Calculated properties

Compound; Case; Method; Remark; Electronic reaction energy [eV]; Reaction free energy with each gas at 1 bar (200 °C) [eV]; Reaction free energy with each gas at 1 bar (300 °C) [eV]; Reaction free energy with each gas at 1 bar (400 °C) [eV]
the reaction Mo((CH3)3CN)2(N(CH3)2)2(g) + 2 SiH2Cl2(g) → MoSi2(s) + 2 CH3C(CH2)CH3(g) + 2 CH3NCH2(g) + 2 H2(g) + N2(g) + 4 HCl(g); -; RPBE//rev-vdW-DF2; this method missed its lab check, putting depositions too far uphill; 4.06; -2.05; -3.15; -4.26
the reaction Ni(Me-amd)2(g) + Al(C2H5)3(g) → Ni(s) + Al(Me-amd)(C2H5)2(g) + CH3NC(CH3)NCH2(g) + C2H6(g); Me-amd: N,N'-dimethylacetamidinate; rev-vdW-DF2; this method missed its lab check, putting depositions too far uphill; -1.85; -2.51; -2.64; -2.77
reaction of W(CO)6 gas with 12 H2 gas to form solid tungsten, 3 C2H4(g) and 6 H2O(g); -; optB88-vdW//rev-vdW-DF2; this method missed its lab check, putting depositions too far uphill; -3.88; -0.12; 0.24; 0.65
reaction Co(tmeda)Cl2(g) + 3 Al(C2H5)3(g) → CoAl(s) + 2 AlCl(g) + 11 C2H4(g) + 2 HCN(g) + 15/2 H2(g); tmeda: tetramethylethylenediamine; optB88-vdW//rev-vdW-DF2; this method missed its lab check, putting depositions too far uphill; 13.42; -1.05; -3.56; -6.07
reaction Ni(iPr-amd)2(g) + 1/3 Si3H8(g) → NiSi(s) + 2 CH3CH(CH3)NCHCH3(g) + 4/3 CH3CCH(g) + 2 HCN(g) + 11/3 H2(g); iPr-amd: N,N'-diisopropylacetamidinate; optB88-vdW//rev-vdW-DF2; this method missed its lab check, putting depositions too far uphill; 5.73; -0.82; -1.97; -3.12
reaction Ni(EtCp)2(g) + 1/2 [Al(N(CH3)2)3]2(g) → NiAl(s) + 2 cyclo[C(CHCH3)CHCHCHCH](g) + 3/2 HN(CH3)2(g) + 3/2 CH3NCH2(g) + H2(g); -; r²SCAN+rVV10//rev-vdW-DF2; this method missed its lab check, putting depositions too far uphill; 4.47; 0.55; -0.16; -0.88
reaction TiI4(g) + Si3H8(g) → TiSi2(s) + SiI4(g) + 4 H2(g); -; rev-vdW-DF2; this method missed its lab check, putting depositions too far uphill; -0.42; -1.80; -2.05; -2.31
reaction CoCp2(g) + 2 SiH4(g) → CoSi2(s) + 5 C2H2(g) + 4 H2(g); -; RPBE//rev-vdW-DF2; this method missed its lab check, putting depositions too far uphill; 7.87; 3.23; 2.37; 1.50
reaction 5 TaF5(g) + 10.16 SiHCl3(g) + 11.97 H2(g) → Ta5Si3(s) + 60/17 SiF4(g) + 3.627 SiHF3(g) + 518/17 HCl(g); -; optB88-vdW//rev-vdW-DF2; this method missed its lab check, putting depositions too far uphill; 15.59; 9.22; 7.87; 6.54
the reaction Cu(P(CH3)3)Cp(g) + 1/2 CH3CH(CH3)OH(g) → Cu(s) + CpH(g) + P(CH3)3(g) + 1/2 CH3C(CH3)O(g); -; optB88-vdW//rev-vdW-DF2; this method missed its lab check, putting depositions too far uphill; -0.04; -0.81; -0.95; -1.08
the reaction 3 Al(CH3CH(CH2)CH3)3(g) + 2 Ni(PF3)4(g) → Ni2Al3(s) + 9/2 CH3CH(CH3)CH3(g) + 9/2 CH3C(CH2)CH3(g) + 8 PF3(g); -; rev-vdW-DF2; this method missed its lab check, putting depositions too far uphill; 0.62; -8.94; -10.78; -12.57
reaction PtF6(g) + 3 Zn(C2H5)2(g) → Pt(s) + 3 Zn(g) + 6 C2H4(g) + 6 HF(g); -; rev-vdW-DF2; this method missed its lab check, putting depositions too far uphill; -2.38; -9.71; -11.13; -12.55
HfBr4(g) + 2 Si2H6(g) → HfSi2(s) + 2 SiBr2(g) + 6 H2(g); -; rev-vdW-DF2; this method missed its lab check, putting depositions too far uphill; 2.73; -0.23; -0.78; -1.34
reaction 7 Al(CH3CH(CH2)CH3)3(g) + ZrI4(g) → ZrAl3(s) + 4 Al(CH3CH(CH2)CH3)2I(g) + 13 CH3C(CH2)CH3(g) + 13/2 H2(g); -; r²SCAN+rVV10//rev-vdW-DF2; this method missed its lab check, putting depositions too far uphill; 8.89; -3.96; -6.25; -8.55
reaction Ir(acac)3(g) + 3/4 B2H6(g) → Ir(s) + 3/2 BH2OC(CH3)(CHC(CH3)(O))(g) + 3 C2H4(g) + 3/2 CO2(g); acac: acetylacetonate; RPBE//rev-vdW-DF2; this method missed its lab check, putting depositions too far uphill; -1.49; -5.00; -5.68; -6.35
the reaction Ru(Me-amd)2(CO)2(g) + Al(C2H5)3(g) → RuAl(s) + 5 C2H4(g) + 4 HCN(g) + 2 CO(g) + 9/2 H2(g); Me-amd: N,N'-dimethylacetamidinate; rev-vdW-DF2; this method missed its lab check, putting depositions too far uphill; 11.31; 0.66; -1.21; -3.08